First-principles data

GeBiSbTe₄ in R3m, sheet, 1L; SevenNet-0 (machine-learned potential) (remark: doubtful: it includes the strain energy of another functional's geometry); enthalpy of formation: -0.2 eV per atom
SnSiO4 in P21; SevenNet-0+D3(BJ) (machine-learned potential) (remark: doubtful: it relaxed to a cell whose proportions differ from the given one's by over 8%); Debye temperature derived from elastic moduli: 313.2 K
rhombohedral ordered Ba$_{0.2}$Sr$_{0.8}$ in No. 166; PBEsol; density of states N(E) averaged over approximately E$_{F}$ ± 0.4 eV: 1.422 states/eV per atom
orthorhombic PdNiGe$_{2}$ in No. 31, (100) slab, 3.5 Å slab; PBEsol; E$_{vac}$ − E$_{F}$: 4.9 eV
anti-CdI2-type disilver monofluoride, substitutional Na impurity at the Ag site, 5.56% Na substitution; LDA (remark: doubtful: the k-mesh, or the interpolation on it, may be too coarse); density of states N(E) averaged over approximately E$_{F}$ ± 0.4 eV: 0.116 states/eV per atom
orthorhombic Al$_{3}$P$_{2}$As in No. 31, (100) slab, 3.9 Å slab; PBE; surface formation energy: 0.6 J m-2
tetradymite-type Bi$_{2}$Se$_{2}$Te, 2D sheet, 3-layer; PBE+D3(BJ); nearest-neighbor distance averaged over all atoms: 2.946 Å; separation of the outermost nuclei along the surface normal: 26.63 Å; avg. interlayer spacing: 9.675 Å
cubic trinickel silicide in No. 221, (111) slab, 4.0 Å slab; PBE; nearest-neighbor distance averaged over all atoms: 2.417 Å; geometric slab thickness excluding atomic radii: 1.989 Å; smallest interatomic separation: 2.417 Å